A nitrogen monovacancy paired with an indium substitutional on gallium in GaN (lowest-energy configuration for each charge state) was studied in HSE06 hybrid DFT (remark: a charge isn't stable at this strain; not checked against measurements), where its transition level above the valence band top at +2% biaxial strain in the (001) plane (+1/0) equals 3.089 eV.
Within HSE06 hybrid DFT, a strontium substitutional on hafnium paired with a carbon substitutional on oxygen in monoclinic HfO₂ (lowest-energy configuration for each charge state) (remark: the supercell may bias an open shell's anisotropy; its two charges lie on unlike sites or axes; a charge isn't stable at this strain; not checked against measurements) is found to have a transition level above the valence band top at +2% biaxial strain in the (001) plane (-1/-2) of 3.830 eV.
Sc on Hf's site next to W on Hf's site in HfZrO4 (Pc) (an ordered alloy, in its lowest form at each charge) was studied in HSE06 hybrid DFT (remark: the supercell may bias an open shell's anisotropy; its two charges lie on unlike sites or axes; it may have changed its form; not checked against measurements), where its transition level above the valence band top at +2% biaxial strain in the (001) plane (+1/0) equals 3.376 eV.